GaAlAs$_{2}$ [Cm]
functional: PBEsol
ρ$_{calc}$: 4.485 g/cm3
average nearest-neighbour interatomic distance: 2.453 angstrom
a-axis lattice constant: 14.88 angstrom
unit-cell parameter b: 4.002 angstrom
c-axis length: 6.925 angstrom
conventional unit cell angle β: 117.7 °

Bi$_{2}$Ga$_{2}$AlN$_{5}$ [I$\bar{4}$m2]
functional: PBEsol
ρ$_{calc}$: 7.589 g/cm3
average nearest-neighbour interatomic distance: 2.036 angstrom
a-axis lattice constant: 3.370 angstrom
c-axis length: 25.22 angstrom
avg. NN distance at the Bi site (4 neighbors): 2.356 angstrom

HfPt$_{3}$SSe$_{7}$ [Pm]
functional: PBE+D3(BJ)
ρ$_{calc}$: 8.810 g/cm3
average nearest-neighbour interatomic distance: 2.507 angstrom
a-axis lattice constant: 6.273 angstrom
unit-cell parameter b: 3.707 angstrom
c-axis length: 10.93 angstrom
conventional unit cell angle β: 91.29 °

HfSnSe$_{4}$ [P2/m]
functional: PBE+D3(BJ)
ρ$_{calc}$: 6.745 g/cm3
average nearest-neighbour interatomic distance: 2.687 angstrom
a-axis lattice constant: 6.022 angstrom
unit-cell parameter b: 3.759 angstrom
c-axis length: 6.670 angstrom
conventional unit cell angle β: 91.64 °

ScHfMn$_{4}$ [F$\bar{4}$3m]
functional: PBEsol
ρ$_{calc}$: 9.065 g/cm3
average nearest-neighbour interatomic distance: 2.570 angstrom
a-axis lattice constant: 6.874 angstrom
avg. NN distance at the Mn site (6 neighbors): 2.430 angstrom

CuInO2 [P4mm]
functional: PBE+D3(BJ)
ρ$_{calc}$: 7.202 g/cm3
average nearest-neighbour interatomic distance: 2.075 angstrom
a-axis lattice constant: 3.960 angstrom
c-axis length: 3.093 angstrom
avg. NN distance at the In site (4 neighbors): 2.344 angstrom

Ba$_{2}$AsSbS$_{6}$ [Fm$\bar{3}$m]
functional: LDA
ρ$_{calc}$: 4.667 g/cm3
average nearest-neighbour interatomic distance: 2.625 angstrom
a-axis lattice constant: 9.812 angstrom
avg. NN distance at the As site (6 neighbors): 2.402 angstrom

WNb2CrN4 [P-3m1]
functional: PBE
remark: not the ground state
ρ$_{calc}$: 9.754 g/cm3
average nearest-neighbour interatomic distance: 2.165 angstrom
a-axis lattice constant: 2.899 angstrom
c-axis length: 11.17 angstrom
avg. NN distance at the Nb site (6 neighbors): 2.209 angstrom

InB5N6 [P-6m2]
functional: PBE+D3(BJ)
ρ$_{calc}$: 3.108 g/cm3
average nearest-neighbour interatomic distance: 1.628 angstrom
a-axis lattice constant: 2.819 angstrom
c-axis length: 19.63 angstrom
avg. NN distance at the In site (3 neighbors): 1.628 angstrom

NbMo$_{2}$CN$_{2}$ [P$\bar{6}$m2]
functional: PBEsol
ρ$_{calc}$: 8.797 g/cm3
average nearest-neighbour interatomic distance: 2.179 angstrom
a-axis lattice constant: 2.895 angstrom
c-axis length: 8.446 angstrom
avg. NN distance at the Mo site (6 neighbors): 2.174 angstrom

B$_{8}$N$_{7}$Sb [Fmm2]
functional: rev-vdW-DF2
ρ$_{calc}$: 3.039 g/cm3
average nearest-neighbour interatomic distance: 1.524 angstrom
a-axis lattice constant: 5.382 angstrom
unit-cell parameter b: 13.34 angstrom
c-axis length: 9.323 angstrom
avg. NN distance at the Sb site (3 neighbors): 1.862 angstrom

Pb$_{3}$Cd$_{3}$Sb$_{2}$WO$_{14}$ [P321]
functional: PBE
ρ$_{calc}$: 6.444 g/cm3
average nearest-neighbour interatomic distance: 2.000 angstrom
a-axis lattice constant: 9.240 angstrom
c-axis length: 5.612 angstrom
avg. NN distance at the Cd site (4 neighbors): 2.192 angstrom